* SnRhLa (space group Pnma): r2SCAN meta-GGA minimum La–Rh interatomic distance 2.72 Å, minimum Rh–Sn interatomic distance 2.75 Å
* MgFe2Pt9 (space group P4/mmm): r2SCAN meta-GGA minimum Fe–Pt interatomic distance 2.72 Å, closest Pt–Pt contact distance 2.73 Å, minimum Mg–Pt interatomic distance 2.76 Å
* RbPdH2F8 (space group P-1): r2SCAN meta-GGA minimum H–F interatomic distance 0.96 Å, minimum Pd–F interatomic distance 1.86 Å, minimum Rb–F interatomic distance 2.86 Å
* Bi4Ti (space group P4/mcc): r²SCAN+rVV10 closest Ti–Ti contact distance 2.84 Å, minimum Ti–Bi interatomic distance 2.97 Å
* GeTa2Te4 (space group P2_1/c): r²SCAN+rVV10 minimum Ge–Ta interatomic distance 2.78 Å, minimum Ge–Te interatomic distance 2.80 Å
* NiGa4Al (space group I4/mcm): r2SCAN meta-GGA minimum Ni–Al interatomic distance 2.42 Å, minimum Ni–Ga interatomic distance 2.58 Å
* ordered Ta0.5Nb2.5Pt (space group P-4m2): r2SCAN meta-GGA closest Nb–Nb contact distance 2.57 Å, minimum Ta–Nb interatomic distance 2.60 Å, minimum Ta–Pt interatomic distance 2.87 Å
* MoFe2Si (space group P4/mmm): r2SCAN meta-GGA minimum Fe–Si interatomic distance 2.47 Å, minimum Fe–Mo interatomic distance 2.59 Å